PET-MAD-S 1.6 (machine-learned potential) predicts that RuY2Ca (P4/mmm) has a stiffness matrix element C44 of 17.43 GPa, a Poisson's ratio (Hill) of 0.291, a polycrystalline longitudinal elastic wave velocity v_l of 3.802 km s⁻¹, a transverse wave speed c_T in a polycrystalline solid of 2.064 km s⁻¹ and an elastic Debye temperature θ_D of 224.4 K.
PET-MAD-S 1.6 (machine-learned potential) gives Sc5Ru4Rh (P4/mmm) a stiffness matrix element C44 of 44.23 GPa, a Poisson's ratio (Hill) of 0.302, a polycrystalline longitudinal elastic wave velocity v_l of 5.265 km s⁻¹, a transverse wave speed c_T in a polycrystalline solid of 2.803 km s⁻¹ and an elastic Debye temperature θ_D of 367.5 K.
SevenNet-l3i5 (machine-learned potential) gives InAu5 (R32) a stiffness matrix element C44 of 5.29 GPa, a maximum phonon frequency at Γ (simulation cell) of 118.7 cm^-1, a Poisson's ratio (Hill) of 0.462, a polycrystalline longitudinal elastic wave velocity v_l of 2.827 km s⁻¹, a transverse wave speed c_T in a polycrystalline solid of 0.754 km s⁻¹ and an elastic Debye temperature θ_D of 96.39 K.
SevenNet-l3i5 (machine-learned potential) gives CdAlBiTe (Cm) a stiffness matrix element C44 of 8.97 GPa, a Poisson's ratio (Hill) of 0.366, a polycrystalline longitudinal elastic wave velocity v_l of 2.990 km s⁻¹, a transverse wave speed c_T in a polycrystalline solid of 1.376 km s⁻¹ and an elastic Debye temperature θ_D of 141.2 K.
PET-MAD-S 1.6 (machine-learned potential) predicts that ordered PbS0.8Se0.2 (I4/m) has a stiffness matrix element C44 of 14.97 GPa, a Poisson's ratio (Hill) of 0.295, a polycrystalline longitudinal elastic wave velocity v_l of 3.434 km s⁻¹, a transverse wave speed c_T in a polycrystalline solid of 1.850 km s⁻¹ and an elastic Debye temperature θ_D of 204.2 K.
PET-OMat-S (machine-learned potential) predicts that Fe2Sb3 (R-3c) has a stiffness matrix element C44 of 84.60 GPa, a Poisson's ratio (Hill) of 0.340, a polycrystalline longitudinal elastic wave velocity v_l of 4.417 km s⁻¹, a transverse wave speed c_T in a polycrystalline solid of 2.173 km s⁻¹ and an elastic Debye temperature θ_D of 270.7 K.
MACE-MPA-0 (machine-learned potential) predicts that AlZn3Sc2 (P63/mmc) has a stiffness matrix element C44 of 44.29 GPa, a Poisson's ratio (Hill) of 0.248, a polycrystalline longitudinal elastic wave velocity v_l of 5.227 km s⁻¹, a transverse wave speed c_T in a polycrystalline solid of 3.026 km s⁻¹ and an elastic Debye temperature θ_D of 388.6 K.
HSE06 hybrid DFT predicts that OsRb2O4 (I-42m) has a stiffness matrix element C44 of 2.10 GPa, a Poisson's ratio (Hill) of 0.397, a polycrystalline longitudinal elastic wave velocity v_l of 2.252 km s⁻¹, a transverse wave speed c_T in a polycrystalline solid of 0.929 km s⁻¹ and an elastic Debye temperature θ_D of 105.9 K.
SevenNet-0 (machine-learned potential) gives Mo4Cr5 (I4/mmm) a stiffness matrix element C44 of 14.58 GPa, a Poisson's ratio (Hill) of 0.448, a polycrystalline longitudinal elastic wave velocity v_l of 5.585 km s⁻¹, a transverse wave speed c_T in a polycrystalline solid of 1.718 km s⁻¹ and an elastic Debye temperature θ_D of 243.7 K.
SevenNet-l3i5 (machine-learned potential) predicts that CuMgCa (P-62m) has a stiffness matrix element C44 of 23.53 GPa, a Poisson's ratio (Hill) of 0.325, a polycrystalline longitudinal elastic wave velocity v_l of 4.482 km s⁻¹, a transverse wave speed c_T in a polycrystalline solid of 2.283 km s⁻¹ and an elastic Debye temperature θ_D of 267.7 K.
MACE-MPA-0 (machine-learned potential) predicts that Nb4Mo3Cr (P4/mmm) has a stiffness matrix element C44 of 30.31 GPa, a Poisson's ratio (Hill) of 0.384, a polycrystalline longitudinal elastic wave velocity v_l of 6.052 km s⁻¹, a transverse wave speed c_T in a polycrystalline solid of 2.630 km s⁻¹ and an elastic Debye temperature θ_D of 347.7 K.
SevenNet-l3i5 (machine-learned potential) gives chalcopyrite CdSiAs2 a stiffness matrix element C44 of 26.37 GPa, a Poisson's ratio (Hill) of 0.345, a polycrystalline longitudinal elastic wave velocity v_l of 4.148 km s⁻¹, a transverse wave speed c_T in a polycrystalline solid of 2.015 km s⁻¹ and an elastic Debye temperature θ_D of 231.1 K.
MACE-MPA-0 (machine-learned potential) predicts that La3Bi2Te (P-3m1) has a stiffness matrix element C44 of 39.63 GPa, a Poisson's ratio (Hill) of 0.270, a polycrystalline longitudinal elastic wave velocity v_l of 3.347 km s⁻¹, a transverse wave speed c_T in a polycrystalline solid of 1.878 km s⁻¹ and an elastic Debye temperature θ_D of 188.1 K.
SevenNet-0 (machine-learned potential) gives Cd2Hg3S2Te3 (R3m) a stiffness matrix element C44 of 8.04 GPa, a Poisson's ratio (Hill) of 0.385, a polycrystalline longitudinal elastic wave velocity v_l of 2.709 km s⁻¹, a transverse wave speed c_T in a polycrystalline solid of 1.171 km s⁻¹ and an elastic Debye temperature θ_D of 123.5 K.
EAM (force field) predicts that Co5Ta4 (I4/mmm) has a stiffness matrix element C44 of 120.9 GPa, a Poisson's ratio (Hill) of 0.351, a polycrystalline longitudinal elastic wave velocity v_l of 4.625 km s⁻¹, a transverse wave speed c_T in a polycrystalline solid of 2.216 km s⁻¹ and an elastic Debye temperature θ_D of 312.0 K.
PET-OMat-S (machine-learned potential) predicts that CuWTi (P4/nmm) has a stiffness matrix element C44 of 83.58 GPa, a Poisson's ratio (Hill) of 0.304, a polycrystalline longitudinal elastic wave velocity v_l of 5.063 km s⁻¹, a transverse wave speed c_T in a polycrystalline solid of 2.688 km s⁻¹ and an elastic Debye temperature θ_D of 364.3 K.